Calculated properties

crystal & symmetry & case & method & volume change per Ga solute atom [Å³] \\
\hline
Co1 Si3 Y1 & I4mm & gallium dissolved at low concentration & r²SCAN & 3.2 \\